Calculated properties

When the scandium–nitrogen complex (Sc$_{\mathrm{Zr}}$–N$_{\mathrm{O}}$) in monoclinic ZrO$_2$ in P2$_1$/c (charge +4, at a 3-fold site of O, C1 symmetry) is calculated with r2SCAN (remark: the structure may be metastable in r2SCAN), the mean bond length d_N–O from the defect N to its 2 nearest O atoms (72-atom host supercell, 1×1×1 k-mesh) is 1.397 Å and the net spin magnetic moment is 0 μB.